Within HSE06 on r2SCAN geometries, an O atom (bonded to 2 In and 1 Ga; 3.67 Å from the defect) at an O vacancy (charge 0; the missing O was bonded to 2 In and 1 Zn; nearest metals In at 1.7 Å, In at 2.0 Å, Zn at 2.6 Å, Ga at 3.4 Å and Ga at 3.7 Å) in non-crystalline InGaZnO<sub>4</sub> (remark: such values missed their lab check; a learned potential made the glass) is found to have a quadrupole coupling C_Q of ¹⁷O of 6.14 MHz.

Within DFT (r2SCAN), an O atom (bonded to 3 In; to 4 In without the defect; 1.65 Å from the defect) at interstitial H (charge -1; as a hydroxyl; nearest metals In at 2.3 Å, In at 2.6 Å, In at 2.7 Å, In at 2.8 Å and In at 3.0 Å) in non-crystalline In<sub>2</sub>O<sub>3</sub> (remark: such values missed their lab check; a learned potential made the glass; it may ionize in a larger cell; metals trap two of the electrons, and in HSE06 such forms are almost never as stable as charge +1; includes a lasting rearrangement of the glass) is found to have a quadrupole coupling C_Q of ¹⁷O of 2.37 MHz and a field-gradient asymmetry η of 0.63.

Within LAK on r2SCAN geometries, an O atom (bonded to 1 In and 2 Zn at 1.87 to 2.03 Å) in a-InGaZnO (In:Ga:Zn = 4:2:3) (undefected host, quenched structure no. 3) (remark: such values missed their lab check; a learned potential made the glass; the sign means little, as η is near 1) is found to have a quadrupole coupling C_Q of ¹⁷O of 5.05 MHz.

Within DFT (r2SCAN), an O atom (neighbours Zn at 1.95 Å (which has 4 O), Zn at 2.01 Å (4 O), Zn at 2.01 Å (3 O), In at 2.08 Å (5 O); 2.77 Å from the defect) at an O vacancy (charge 0; the missing O was bonded to 1 In and 3 Zn; nearest metals Zn at 1.6 Å, Zn at 1.8 Å, In at 1.9 Å, Zn at 3.1 Å and Zn at 3.2 Å) in a-In-Zn-O (cation ratio In:Zn = 1:3) (remark: such values missed their lab check; a learned potential made the glass; it may ionize in a larger cell) is found to have a quadrupole coupling C_Q of ¹⁷O of 2.59 MHz and a field-gradient asymmetry η of 0.12.